Computed values

compound & case & method & remark & result \\
\hline
the reaction Ta(CH3O)3(NH2)* → Ta(CH3O)2(NH2)* + CH3O* on N-terminated ε-TaN(10-11) & - & r2SCAN+rVV10//rev-vdW-DF2 & the same calculation in rev-vdW-DF2 missed its lab check & activation barrier from the adsorbed reactant 0.80 eV \\
reaction MoO2(acac)2* → MoO(acac)2* + O* on Mo(110) precovered with 4.6 H per nm² & 1.75 nm² cell, acac: acetylacetonate & RPBE//rev-vdW-DF2 & an adsorbed state may be short-lived & activation barrier from the adsorbed reactant 0.27 eV \\
dissociation of adsorbed CH3CH into adsorbed CH3C and H on the Al/Ru-terminated RuAl(110) surface & - & optB88-vdW//rev-vdW-DF2 & the same calculation in rev-vdW-DF2 missed its lab check; the saddle is mainly another motion than the bond's breaking & activation barrier from the adsorbed reactant 0.12 eV \\
CHCCCHCHO(a) → CHCCCHCO(a) + H(a) on the Ir(100) facet & - & RPBE//rev-vdW-DF2 & - & activation barrier from the adsorbed reactant 0.48 eV \\
O split-off from surface-bound RhO(cod) on Rh(100), leaving Rh(cod)* and O* & cod: 1,5-cyclooctadiene & optB88-vdW//rev-vdW-DF2 & the same calculation in rev-vdW-DF2 missed its lab check; the saddle has no imaginary mode on a rigid slab & activation barrier from the adsorbed reactant 0.15 eV \\
dissociation of adsorbed HfBr2 into adsorbed HfBr and Br on the Hf/N-terminated HfN(100) surface & - & rev-vdW-DF2 & this method missed its lab check & activation barrier from the adsorbed reactant 1.11 eV \\
the reaction Ni(CH2CHCH2)(Cp)* → Ni(CH2CHCH)(Cp)* + H* on Al/Ni-terminated NiAl(110) precovered with 10.7 H per nm² & 0.94 nm² cell & optB88-vdW//rev-vdW-DF2 & the same calculation in rev-vdW-DF2 missed its lab check on clean surfaces' barriers; the barrier may be too high, as the path starts above the reactants' lowest state & activation barrier from the adsorbed reactant 1.30 eV; energy of the transition state relative to the gas-phase reactant 0.63 eV; energy of the transition state less that on the clean surface, both relative to the gas 0.26 eV \\
reaction Al(hfac)I* → Al(hfac)* + I* on Al/Cu-terminated θ-CuAl2(101) & hfac: hexafluoroacetylacetonate & rev-vdW-DF2 & this method missed its lab check & activation barrier from the adsorbed reactant 0.31 eV \\
decomposition of SiH3Cl* to SiH3* + Cl* over Ni/Si-terminated NiSi(111) in the presence of coadsorbed CH2CHCH2 (1.7 nm⁻²) & cell cross-section 1.16 nm^2 & rev-vdW-DF2 & this method missed its lab check on clean surfaces' barriers & activation barrier from the adsorbed reactant 0.19 eV; reverse activation barrier from the separately adsorbed products 1.42 eV; energy of the transition state relative to the gas-phase reactant -0.33 eV \\
Ru(acac)3* -> Ru(acac)2* + acac* on Ru(10-15), CO precoverage 5.9 per nm² & 1.69 nm² cell, acac: acetylacetonate & rev-vdW-DF2 & this method missed its lab check on clean surfaces' barriers & activation barrier from the adsorbed reactant 0.26 eV; energy of the transition state less that on the clean surface, both relative to the gas 1.08 eV \\
reaction Co(Me-amd)2* → Co(Me-amd)* + Me-amd* on Si-terminated CoSi2(111) precovered with 16.1 Si per nm² & 1.49 nm² cell, Me-amd: N,N'-dimethylacetamidinate & rev-vdW-DF2 & this method missed its lab check on clean surfaces' barriers; the saddle has no imaginary mode on a rigid slab & activation barrier from the adsorbed reactant 0.76 eV; energy of the transition state relative to the gas-phase reactant -3.15 eV \\
the reaction CH3N* → CH2N* + H* on Al-terminated D023-ZrAl3(110) & - & r2SCAN+rVV10//rev-vdW-DF2 & the same calculation in rev-vdW-DF2 missed its lab check & activation barrier from the adsorbed reactant 1.12 eV \\
reaction Ti(N(CH3)2)2Cl2* → Ti(N(CH3)2)Cl2* + N(CH3)2* on Si-terminated C54-TiSi2(111) precovered with 8.8 Cl per nm² & cell cross-section 1.36 nm^2 & RPBE//rev-vdW-DF2 & the surface itself rearranges; the layer rearranges into a lower form than its reference; counts from the reactant's rearranged layer; the top may be too high, as its layer is in a higher form than the reactant's; the search may have missed a lower arrangement of the layer; may include a further rebuilding of the surface; DFT didn't follow the whole path; the reactant is unbound in this method, so this means little & activation barrier from the adsorbed reactant 6.48 eV \\
the reaction SiH3N(CH3)2* → SiH2N(CH3)2* + H* on Si-terminated MnP-type RhSi(011) (axes b < a < c) precovered with 10.1 F per nm² & 1.58 nm² cell & r2SCAN+rVV10//rev-vdW-DF2 & the same calculation in rev-vdW-DF2 missed its lab check on clean surfaces' barriers; the surface itself rearranges; the layer rearranges into a lower form than its reference; it may split as it lands; the layer has a lower arrangement that the search missed; counts from the reactant's rearranged layer; may include a further rebuilding of the surface & activation barrier from the adsorbed reactant 0.19 eV \\
the reaction Rh(Cp)* → Rh(cyclo[CCHCHCHCH])* + H* on Al/Rh-terminated RhAl(110) precovered with 4.9 AlCl per nm² & 1.01 nm² cell & r2SCAN+rVV10//rev-vdW-DF2 & the same calculation in rev-vdW-DF2 missed its lab check on clean surfaces' barriers; an adsorbed state may be short-lived & activation barrier from the adsorbed reactant 1.64 eV; reverse activation barrier from the separately adsorbed products 0.88 eV \\
the reaction Si2H6* → SiH3SiH2* + H* on Si-terminated tetragonal WSi2(112) precovered with 4.8 CH3 per nm² & 1.24 nm² cell & rev-vdW-DF2 & this method missed its lab check on clean surfaces' barriers & activation barrier from the adsorbed reactant 0.73 eV; energy of the transition state relative to the gas-phase reactant 0.49 eV; energy of the transition state less that on the clean surface, both relative to the gas 0.60 eV \\
reaction NiCp2* → Ni(cyclo[CCHCHCHCH])(Cp)* + H* on Al-terminated Ni2Al3(10-11) & - & rev-vdW-DF2 & this method missed its lab check & activation barrier from the adsorbed reactant 1.35 eV; energy of the transition state relative to the gas-phase reactant -0.55 eV \\
reaction Co(acac)2* → Co(CH3C(O)CHC(CH2)O)(acac)* + H* on Co/Si-terminated CoSi(100) precovered with 2.6 N(CH3)2 per nm² & 1.56 nm² cell, acac: acetylacetonate & optB88-vdW//rev-vdW-DF2 & the same calculation in rev-vdW-DF2 missed its lab check on clean surfaces' barriers & activation barrier from the adsorbed reactant 0.86 eV; energy of the transition state relative to the gas-phase reactant -0.64 eV; energy of the transition state less that on the clean surface, both relative to the gas 1.67 eV \\
splitting of surface-bound SiH2CH3 into surface-bound SiHCH3 and one hydrogen adatom on the molybdenum/silicon-terminated (110) face of tetragonal MoSi2 & - & r2SCAN+rVV10//rev-vdW-DF2 & the same calculation in rev-vdW-DF2 missed its lab check & activation barrier from the adsorbed reactant 0.20 eV \\
the reaction Sc(MeCp)3* → Sc(MeCp)2* + (MeCp)* on Al/Sc-terminated Al3Sc(111) precovered with 2.5 CH3CH(CH2)CH3 per nm² & 2.03 nm² cell & r2SCAN+rVV10//rev-vdW-DF2 & the same calculation in rev-vdW-DF2 missed its lab check on clean surfaces' barriers; the barrier may be too high, as the path starts above the reactants' lowest state; only an estimate, as no saddle converged & activation barrier from the adsorbed reactant 1.40 eV \\
the reaction SiH3SiH2* → SiH3* + SiH2* on Si/Ti-terminated Ti5Si3(0001) & - & RPBE//rev-vdW-DF2 & the program warned about an electronic state; an earlier saddle may be higher & activation barrier from the adsorbed reactant 0.66 eV \\
reaction Al(CH3CH(CH2)CH3)2(dmap)* → Al(CH3CH(CH2)CH3)2* + dmap* on Al/Cu-terminated η2-CuAl(001) (axes b < c < a) & dmap: 1-dimethylamino-2-propoxide & rev-vdW-DF2 & this method missed its lab check; the barrier may be far too high, as the path may not begin at the reactant's lowest pose & activation barrier from the adsorbed reactant 1.49 eV; energy of the transition state relative to the gas-phase reactant -0.80 eV \\